Calculated properties

1. TS1 (Cd(OH)(H2O)2-SH + HCl, Cd–S cleavage, CdS cluster model, aq.), 3 further explicit waters, etchant at 1 mol/L, its parts already together, a path on which the metal first binds the new group; at this point: Cd-Cl forms: B3LYP-D4/C-PCM Cd-S distance (bond to the leaving group) 2.488 Å, magnitude of the imaginary frequency 64 cm-1, Cd-Cl distance (forming bond) 3.025 Å, angle between the forming bond and the bond to the leaving group 178 degrees